First-principles data

trigonal Al2 As3 In1 (P3m1), (11-20) face, film thickness 8.3 Å
functional: optB86b-vdW
conduction band minimum below the vacuum level: 4.1 eV

CdHg4S5 (Imm2), (100) surface, 4.2 Å film
functional: hybrid DFT (HSE06)
conduction band minimum below the vacuum level: 3.9 eV

ordered In₀.₅Al₀.₅N, (11-20)-cut slab, ≈8-Å-thick layer with the outermost In substituted by Ga, indices in the ordered crystal's lattice basis
functional: DFT-PBE
conduction band minimum below the vacuum level: 4.1 eV

rhombohedral Bi2 S1 Se2 (R-3m), isolated sheet, 1 monolayer
functional: PBE+D3(BJ)
conduction band minimum below the vacuum level: 5.0 eV

cubic diamond (C), (111) face, slab thickness 14.4 Å, H-passivated
functional: DFT (LDA)
conduction band minimum below the vacuum level: 1.0 eV

orthorhombic Ge4 Si1 Sn1 (Imm2), (100) face, slab thickness 6.1 Å, H-passivated
functional: DFT-PBEsol
conduction band minimum below the vacuum level: 3.5 eV

tetragonal F4 Pd1 (I4₁md), (100) face, film thickness 13.2 Å
functional: DFT-PBEsol
conduction band minimum below the vacuum level: 8.7 eV

rhombohedral ordered Cd₀.₂Hg₀.₈Te (R3m), (11-20) face, film thickness 4.6 Å
functional: DFT (LDA)
conduction band minimum below the vacuum level: 3.6 eV

orthorhombic ZnSiN₂, (100) face, film thickness 7.9 Å
functional: DFT-PBEsol
conduction band minimum below the vacuum level: 3.6 eV

SnSi3S4Se4, sheet
functional: DFT-PBE
remark: doubtful
conduction band minimum below the vacuum level: 5.8 eV

SiGe (I-4m2), (100) surface, 3.9 Å film, hydrogen-capped
functional: DFT (r2SCAN)
conduction band minimum below the vacuum level: 2.9 eV

trigonal O2 Ti1 (P3₂21), (10-11) face, film thickness 3.9 Å
functional: DFT-PBEsol
conduction band minimum below the vacuum level: 4.8 eV
experiment: O2 Ti1 (rutile, P42/mnm): electron affinity 3.9 eV (approximate)